1. LiZn2AlSe4 in I-42m, (101) surface: DFT (r2SCAN) (remark: on (101), next to Li, Se and Zn) activation barrier Ea for dissociative adsorption of H2(g) calculated with the r2SCAN functional 0.534 eV, r2SCAN E_act for H2_ads dissociation 0.70 eV, H2 dissociation TS energy (r2SCAN) 0.53 eV, DFT-r2SCAN energy of side-by-side H2 dissociation products -0.01 eV
2. Ti3Mn2Hg in P4/mmm, (001) surface: DFT (r2SCAN) (remark: on the Ti side of (001), nearest to Ti) activation barrier Ea for dissociative adsorption of H2(g) calculated with the r2SCAN functional 0 eV